First-principles data

Calculations on the reaction F(g) → F(surface) on initially bare Cu(111), after adsorbing 27.3 F per nm² (0.66 nm² cell) with RPBE//r2SCAN+rVV10 (remark: r2SCAN+rVV10 missed its lab check; a rebuilt layer, which a real surface needn't reach) yield a mean energy change of the reaction on going from zero to this coverage of -3.17 eV.
With HSE06, we obtain for an O vacancy near the interface of amorphous Al2O3 on amorphous In3GaZn2O8 (3.2 Å into the amorphous Al2O3 from interface 2, at a site bonded to 3 Al) (remark: one site in one model; one charge is only metastable; a nearby site is lower; a lower state of another sort isn't counted; not converged with the cell's size; a lower structure may be missing; this method missed its lab check) an E(+2/0) − EV, with EV of amorphous Al2O3 of 3.80 eV and an EC − Et (+2/0, a-Al2O3) of 1.64 eV.
With HSE06-D3(BJ)//r2SCAN+rVV10, we obtain for the reaction Al(CO)* + CO(g) → Al(CO)2* at the added Al atom (originally bonded to 5 F) on alpha-AlF3 (01-12) slab with one surplus AlF3 formula unit on the surface (1.92 nm² cell) (remark: not checked against measurements; a state may be metastable) a ligand uptake energy (negative = exothermic) of -0.04 eV.
With binary-encounter-Bethe (BEB) theory on Hartree-Fock orbitals with an ωB97M-V threshold, we obtain for gaseous GaHBr2 (name: dibromohydridogallium) (remark: not checked against measurements) a 100 eV total electron ionisation (EI) cross-section of 10.3 Å², a 200 eV total electron ionisation (EI) cross-section of 7.92 Å², a 500 eV total electron ionisation (EI) cross-section of 4.65 Å² and a 1000 eV total electron ionisation (EI) cross-section of 2.86 Å².